DFT results

* elementary step Al(C2H5)3Cl* → Al(C2H5)2Cl* + C2H5* on RuAl(110) with mixed Al/Ru termination: harmonic transition-state theory on optB88-vdW//rev-vdW-DF2 (remark: the same calculation in rev-vdW-DF2 missed its lab check on barriers; a bond is so stretched that an adsorbate may be little more than its pieces) log10 k_fwd (s⁻¹) at 200 °C 9.8, log10 k_fwd (s⁻¹) at 300 °C 10.3, log10 k_fwd (s⁻¹) at 400 °C 10.7
* reaction Co(iPr-dad)2* → Co(iPr-dad)* + iPr-dad* on Co/Si-terminated CoSi(100) precovered with 5.1 Cl per nm², 1.56 nm² cell, iPr-dad: 1,4-diisopropyl-1,4-diazabutadiene: harmonic transition-state theory on rev-vdW-DF2 (remark: this method missed its lab check on clean surfaces' barriers; the barrier may be far too high, as the path may not begin at the reactant's lowest pose; the surface itself rearranges; the layer rearranges into a higher form than its reference, and a lower one may exist; a lower path may have been missed; DFT didn't follow the whole path; may be too fast, as any rise to the separated fragments isn't counted) log10 k_fwd (s⁻¹) at 200 °C -13.6, log10 k_fwd (s⁻¹) at 300 °C -9.1, log10 k_fwd (s⁻¹) at 400 °C -5.9, log10(sr) at 300 °C, with sr the reactive sticking coefficient without blocking by the layer -15.7
* the reaction AlCpCl2* → AlCpCl* + Cl* on Al/Ir-terminated IrAl(110): harmonic transition-state theory on r2SCAN+rVV10//rev-vdW-DF2 (remark: the same calculation in rev-vdW-DF2 missed its lab check on barriers; an adsorbate's ring lies on the surface, and has nearly left its metal; the saddle has no imaginary mode on a rigid slab) log10 k_fwd (s⁻¹) at 200 °C 9.1, log10 k_fwd (s⁻¹) at 300 °C 9.7, log10 k_fwd (s⁻¹) at 400 °C 10.1, log10 of the reverse rate constant in s⁻¹ at 300 °C, per site at unit coverages 9.2
* the reaction HCOOH* → HCOO* + H* on Ir(111) precovered with 7.8 CO per nm², 1.03 nm² cell: harmonic transition-state theory on r2SCAN+rVV10//rev-vdW-DF2 (remark: the same calculation in rev-vdW-DF2 missed its lab check on clean surfaces' barriers; the layer rearranges into a higher form than its reference, and a lower one may exist) log10 k_fwd (s⁻¹) at 200 °C 9.2, log10 k_fwd (s⁻¹) at 300 °C 9.9, log10 k_fwd (s⁻¹) at 400 °C 10.3, log10 of the reverse rate constant in s⁻¹ at 300 °C, per site at unit coverages 4.1
* surface reaction CH3CH2OH* → CH3CHOH* + H* on the (0001) face of ruthenium at an initial methylcyclopentadienyl (MeCp) coverage of 1.9 nm⁻², periodic surface cell of 1.59 square nanometres: harmonic transition-state theory on optB88-vdW//rev-vdW-DF2 (remark: the same calculation in rev-vdW-DF2 missed its lab check on clean surfaces' barriers) log10 k_fwd (s⁻¹) at 200 °C 4.1, log10 k_fwd (s⁻¹) at 300 °C 5.6, log10 k_fwd (s⁻¹) at 400 °C 6.8, log10 of the reverse rate constant in s⁻¹ at 300 °C, per site at unit coverages 4.7
* the reaction Si2H6* + I* → SiH3SiH2* + HI* on Si-terminated TiSi(210) (axes b < c < a): harmonic transition-state theory on r2SCAN+rVV10//rev-vdW-DF2 (remark: the same calculation in rev-vdW-DF2 missed its lab check on barriers; an adsorbate has partly split; only an estimate, as no saddle converged) log10 of the forward rate constant in s⁻¹ at 200 °C, per site at unit coverages -0.2, log10 of the forward rate constant in s⁻¹ at 300 °C, per site at unit coverages 2.2, log10 of the forward rate constant in s⁻¹ at 400 °C, per site at unit coverages 3.9
* dissociation of adsorbed NiHCl into NiCl* and H* on Al-terminated Ni2Al3(10-11): harmonic transition-state theory on r2SCAN+rVV10//rev-vdW-DF2 (remark: the same calculation in rev-vdW-DF2 missed its lab check on barriers) log10 k_fwd (s⁻¹) at 200 °C 8.1, log10 k_fwd (s⁻¹) at 300 °C 9.1, log10 k_fwd (s⁻¹) at 400 °C 9.8, log10 of the reverse rate constant in s⁻¹ at 300 °C, per site at unit coverages 9.1
* reaction Mo(N(CH3)2)3(NH3)* → Mo(HN(CH3)2)(N(CH3)2)2(NH2)* on Mo/N-terminated β-Mo2N(001): harmonic transition-state theory on r2SCAN+rVV10//rev-vdW-DF2 (remark: the same calculation in rev-vdW-DF2 missed its lab check on barriers; only an estimate, as no saddle converged; further bonds break past the saddle) log10 k_fwd (s⁻¹) at 200 °C 2.7, log10 k_fwd (s⁻¹) at 300 °C 4.5, log10 k_fwd (s⁻¹) at 400 °C 5.8, base-10 logarithm of the reverse reaction rate constant in s⁻¹ at 300 °C 0.3